First-principles data

neptunium nitride (No. 225) by r2SCAN → density 13.63 g/cm³, cohesive energy 6.13 eV/atom; vs measured: density 14.191 g/cm³ (X-ray density)
Ag5Ga6O12 (No. 11) by r2SCAN → density 6.76 g/cm³, energy above competing phases 49 meV/atom, cohesive energy 4.26 eV/atom, states at Fermi level 0.26 per eV per atom
Pt3Ga2GeSi3 (No. 44) by r2SCAN → density 9.74 g/cm³, energy above competing phases 48 meV/atom, cohesive energy 5.00 eV/atom, states at Fermi level 0.22 per eV per atom
Cu15Sb4BTe20 (No. 81) by r2SCAN → density 6.16 g/cm³, energy above competing phases 38 meV/atom, cohesive energy 3.06 eV/atom, states at Fermi level 0.41 per eV per atom